First-principles data

Formula, Space group, Theory, Result, lab value
B₇Mg₃O₁₃S, "I4̄c2, No. 120", r²SCAN, distance to the next valence band of its spin 0.00 eV; distance to the valence top of the other spin 0.24 eV, -
B₂O₆Sr₃, "C2/m, No. 12", r²SCAN, "electrons per atom (filled shells, B 2p) 1.1; band centre from the valence band top (filled shells, B 2p) -4.17 eV; electrons per atom (filled shells, O 2p) 5.1; band centre from the valence band top (filled shells, O 2p) -2.47 eV", -
Mg₅Zr, "P1̄, No. 2", r²SCAN, unscreened plasma energy of free electrons 4.33 eV; least unscreened plasma energy over polarisations 3.69 eV; lowest plasmon 12.31 eV; plasmonic quality −ε1/ε2 at 633 nm 0.41; sunlight absorbed by an opaque piece 32 %; daylight through a 10 nm film 19 %, -
CrF₃, "P4/mbm, No. 127", r2SCAN+U, net magnetic moment 0.00 μB per atom, -
GeO, "Pca2₁, No. 29", r2SCAN+rVV10, formation energy -1.26 eV per atom, "GeO (phase not stated): formation enthalpy -62.6 kcal/mol (298.15 K, brown form)"
BaCdCoF6, P-31c, HSE, theoretical band gap 4.31 eV, -
SrCuCmS3, Cmcm, r²SCAN, electron mass (along a) 0.50 m_e; electron mass (along b) 0.94 m_e; electron mass (along c) 1.1 m_e, -
Zn2TeO5, C2/c, r2SCAN + spin-orbit coupling, valence spin splitting 0.00 meV; valence spin splitting coefficient α 0.00 eV Å; conduction spin splitting 0.00 meV; conduction spin splitting coefficient α 0.00 eV Å, -